Calculated properties

Task: estimate the DFT-r2SCAN result for GaOSc$_{3}$ (No. 194).
Answer: electron population outside the atomic regions per formula unit 0.07